DFT results

With r²SCAN+rVV10, we obtain for the etch step (*O)SiF3 + HF(g) → *OH + SiF4(g) (HF breaking the last Si-O back bond; once the site has reacted with 1 HF) on amorphous SiO2 with 4.1 F per nm² (at the Si that starts bonded to F at 1.56, F at 1.57, F at 1.57 and O at 1.61 Å, whose 1.61 Å bond breaks, 1.45 nm² cell) (remark: one patch of a glass that a learned potential made; one site of one small amorphous model; the surface is metastable, as it has a lower form) a Si-F distance at the transition state (a bond that the reaction forms) of 1.83 Å, a O-H distance at the transition state (a bond that the reaction forms) of 1.16 Å, a fluorine–hydrogen separation in the transition state for the bond that breaks of 1.21 angstrom, a silicon–oxygen separation in the transition state for the bond that breaks of 1.78 angstrom and a lower bound on the magnitude of the TS imaginary frequency of 734 cm^-1. Calculations on the etch step (*Si)2(*SiCl)Si• + CF4(g) → (*Si)2(*SiCl)SiF + CF3(g) (the dangling bond taking F from CF4) on Si(100)-(2×1), with one Cl on each dimer atom (1.18 nm² cell) with r²SCAN+rVV10 yield a Si-F distance at the transition state (a bond that the reaction forms) of 1.95 Å, a fluorine–carbon separation in the transition state for the bond that breaks of 1.71 angstrom and a lower bound on the magnitude of the TS imaginary frequency of 649 cm^-1. Calculations on the etch step F(g) → F (on the site's own Si), with the surface's Ge-Si (the named bond) parted (the first reaction of F• near the Si-Ge dimer bond of (*Ge)2(*GeF)SiF) on Si0.5Ge0.5(100)-(2×1), with one F on each dimer atom (at a site where one Si atom starts bonded to F at 1.59, Ge at 2.38, Ge at 2.39, Ge at 2.46 Å, 1.22 nm² cell) with r²SCAN+rVV10 (remark: its electronic state is in doubt; one random arrangement of the alloy; the etchant has already bound at the start; the saddle may be that of another motion) yield a Si-F separation at the saddle point (bond formed in the reaction) of 2.29 angstrom and a minimum possible magnitude of the TS imaginary frequency of 266 cm^-1. Calculations on the etch step (*N)2SiF2 + CHF3(g) → (*N)SiF3 + *N(CHF2) (CHF3 breaking the Si-N back bond; once the site has reacted with 1 HF) on amorphous Si3N4 with 4.3 F and 4.3 NH per nm² (at the Si that starts bonded to F at 1.58, F at 1.58, N at 1.72 and N at 1.74 Å, whose 1.72 Å bond breaks, 1.16 nm² cell) with r²SCAN+rVV10 (remark: one patch of a glass that a learned potential made; one site of one small amorphous model; the surface is metastable, as it has a lower form) yield a Si-F distance at the transition state (a bond that the reaction forms) of 1.74 Å, a N-C distance at the transition state (a bond that the reaction forms) of 2.56 Å, a fluorine–carbon separation in the transition state for the bond that breaks of 2.18 angstrom, a silicon–nitrogen separation in the transition state for the bond that breaks of 1.80 angstrom and a lower bound on the magnitude of the TS imaginary frequency of 287 cm^-1.